Calculations on the (310) surface of Ti3MoN4 (Pm-3m) (ending in Ti2N2 over TiMoN2) with DFT-r2SCAN yield a WF of 2.92 eV.

Calculations on the (010) facet of BaIn2Se4 (Fddd) (top layer Se, then 2 Ba, from the bulk band edges) with r2SCAN+rVV10 yield an IP of 5.11 eV.

With DFT-HSE06, we obtain for the (001) surface of V2P4S13 (P-1) (ending in S over S, from the bulk band edges) an IP of 7.55 eV.

Calculations on arsenic-site carbon in CuPt-ordered GaAlAs2 (Wyckoff 3a (0, 0, 0.12), at the chemical potential limit that most favors the defect) with r2SCAN with HSE06 band edges yield an E_form (EF at midgap) of 1.09 eV.

With DFT-r2SCAN, we obtain for a chemically disordered alloy of Sc0.25Zr0.75Ir3B4 (P63/m) a mixing enthalpy of -3.2 meV per atom, an Ω (regular solution model) of -0.138 eV per shared site, a density of 13.29 g/cm³ and a volume in excess of the Vegard's law prediction of 0.0 %.

With r2SCAN+U, we obtain for Mn3Cr(PO4)6 (R3) a magnetic moment per atom of 0.26 μB/atom.

Calculations on a vacant antimony site in half-Heusler TmPtSb (in the growth limit that most favours this defect) with r2SCAN with HSE06 band edges yield a formation energy (charge +2, Fermi level at VBM) of 4.09 eV, a formation energy (charge +1, Fermi level at VBM) of 3.10 eV, a formation energy (charge 0, Fermi level at VBM) of 3.15 eV, a formation energy (charge -1, Fermi level at VBM) of 3.50 eV and a formation energy (charge -3, Fermi level at VBM) of 5.48 eV.

With r2SCAN+rVV10, we obtain for the (100) facet of anti-Th3P4-type Y4Sb3 (top layer half a layer of Sb, then 2 Y) a surface energy per unit area of 1.15 J/m².